Simulation summary

## Σ41 (910)[001] symmetric tilt grain boundary in bcc W
r²SCAN results
nearest-neighbour W–W spacing (minimum): 2.59 angstrom